First-principles data

HISS gives As on Al's site near the interface of Al2O3 on cation-terminated In0.5Ga0.5As(001) (3.2 Å into the amorphous Al2O3 from interface 1, the upper cation-terminated (001) face of In0.5Ga0.5As against Al2O3, at a site bonded to 4 O) (remark: one site in one model; one charge is only metastable; the same calculation in HSE06 missed its lab check) a (+2/+1) charge transition level above the VBM of In₀.₅Ga₀.₅As of 1.28 eV.